DFT results

formula	space group	case	theory	bulk modulus B [GPa]
tetragonal BaEu4Y4	I4/mmm	-	r2SCAN	22
HfFe2In	P4/mmm	-	LDA	188
Ga2CrTeO8	Cmmm	-	PET-OMat-S (machine-learned potential)	178
tetragonal LaTeF	P4/nmm	-	SevenNet-l3i5 (machine-learned potential)	66
RbVN2	Fd-3m	-	PBEsol	110
orthorhombic B4P3Bi	Amm2	-	PBEsol	139
orthorhombic Ni3AgCu2Al2	Pmmm	-	MACE-MPA-0 (machine-learned potential)	151
trigonal Hf6NO	P3	-	MACE-MPA-0 (machine-learned potential)	163
cubic BaCrF6	Fm-3m	-	MACE-MPA-0 (machine-learned potential)	39
hexagonal Bi2CN2O2	P63/mmc	-	PBEsol	106
orthorhombic InAl3P2Sb2	Cmm2	-	PBEsol	63
tetragonal Au4Cu	I4/mmm	-	EAM (force field)	154
cubic Ta2MoMn	Fm-3m	-	r2SCAN	242
rhombohedral HfZrAl2N4	R3m	-	PET-OMat-S (machine-learned potential)	234
tetragonal HfTiMoCo	P4mm	-	PET-OMat-S (machine-learned potential)	163
rhombohedral Cu3VS3Te	R3m	-	SevenNet-l3i5 (machine-learned potential)	41
tetragonal LaCoSiP	P4/nmm	-	PET-OMat-S (machine-learned potential)	93
trigonal MnCu4In3	P3m1	-	PET-OMat-S (machine-learned potential)	70
cubic FeCo2Zn	Fm-3m	-	HSE06	122
pyrite-type palladium diselenide	-	-	r2SCAN+D3(BJ)	97
In5NAs2Sb2	R3m	-	MACE-MPA-0 (machine-learned potential)	49
tetragonal MgLa2CoC	P4/mmm	-	PBEsol	81
cubic TiSb (titanium monoantimonide)	P213	in the ZrSb lattice	PET-OMat-S (machine-learned potential)	50
triclinic NaCuI6	P-1	in the NaAuI6 lattice	HSE06	4
Ag6CdGe	P4/mmm	-	PET-OMat-S (machine-learned potential)	80
rhombohedral ZnInSbTe	R3m	-	PET-OMAD-S (machine-learned potential)	43
monoclinic PdInF6	P2/c	-	PET-MAD-S 1.6 (machine-learned potential)	30
tetragonal FeCo4In5	P4/mmm	-	SevenNet-l3i5 (machine-learned potential)	141
cubic TiGa3	Pm-3m	-	MACE-MPA-0 (machine-learned potential)	107
rhombohedral Hg2Zn5S4Se3	R3m	-	PET-OMAD-S (machine-learned potential)	63
trigonal Hf3TaSn2	P-3m1	in the Ti3TaSn2 lattice	r2SCAN	220
Ca2GeSe4	Cmmm	-	SevenNet-l3i5 (machine-learned potential)	40